Q: What does HSE06 give for PtSSn [P2_13]?
A: The enthalpy of formation is -0.68 eV/atom.

Task: estimate the r2SCAN+rVV10 result for BNbPd [Cmcm].
Answer: magnetic moment 0.00 μ_B/atom

Task: estimate the r²SCAN result for Ca(OH)2 (calcium dihydroxide) [P2_1/c].
Answer: magnetic moment 0.00 μ_B/atom

Task: estimate the r2SCAN+rVV10 result for Bi2SrZn [I4/mmm].
Answer: atomic volume 29.3 Å3/atom

Task: estimate the r2SCAN+rVV10 result for Ba2PtGa [Amm2].
Answer: enthalpy of formation -0.67 eV/atom

Q: What does r2SCAN, against HSE06's band edges give for Sb on Ge's site in chalcopyrite ZnGeP2 [I-42d]?
A: The donor ionization energy ΔE_D from the conduction band edge is 0.45 eV, the acceptor CTL w.r.t. VBM is 1.76 eV, the distance of the deepest charge transition level from the closer band edge is 0.45 eV, the defect luminescence band maximum is 1.12 eV and the defect capture barrier E_b (classical) is 0.99 eV.

Q: What does r²SCAN give for LiMg14AlO16 [P4/mmm]?
A: The shear modulus G is 133 GPa and the E is 315 GPa.

Task: estimate the PBEsol result for HfNi4Pd [F-43m].
Answer: enthalpy of formation -0.47 eV/atom

Q: What does r²SCAN give for the (10-10) surface of Sc3CuAl3Ge2 [P-62m]?
A: The surface energy σ is 1.24 J/m².

Q: What does r²SCAN give for Hg2NTa3 [P4_132]?
A: The elongation of the equilibrium morphology is 1, the equilibrium crystal shape (ECS) flatness is 1, the surface energy weighted by Wulff facet area fractions is 1.63 J/m², the energy of formation for a particle 5 nanometres in size is -0.032 eV/atom and the sphericity of the Wulff shape is 0.95.

Q: What does r²SCAN give for Nb2Sn [P4_2/mnm]?
A: The magnetic moment is 0.00 μ_B/atom.

Q: What does PBEsol give for the (103) surface of Zr2TiN3 [Immm]?
A: The vacuum work function is 2.49 eV.

Task: estimate the the study of a defect (r2SCAN, against HSE06's band edges) result for the point defect Cr_Si in Cu2SSiTe3Zn [Cm].
Answer: ΔH_f of the defect at E_F = E_VBM + E_g/2 in its most favorable growth limit 0.93 eV and defect formation energy E_f (most stable site, E_F at mid-gap, growth conditions favoring the defect) 0.93 eV

Task: estimate the PBEsol result for the (221) surface of Y2MgGe2 [P4/mbm].
Answer: surface energy σ 1.39 J/m²

Task: estimate the r²SCAN result for AgCuZnSnTe4 [I-4].
Answer: atomic volume 30.4 Å3/atom

Q: What does HSE06 give for MnSiF6 (manganese fluosilicate) [R-3]?
A: The theoretical bandgap is 6.89 eV.